First-principles data

According to r2SCAN shifted to the HSE06 gap, monoclinic Cr₂ScNa₃S₆ [C2/m, #12] has an onset of direct absorption at 1 per μm of 2.85 eV, a calculated onset above band gap of 0.18 eV, an onset of direct absorption at 10 per μm of 2.96 eV, a direct absorption at 589 nm of 0.00 per μm and an efficiency of an ideal solar cell 0.5 μm thick by direct absorption of 5.8 %.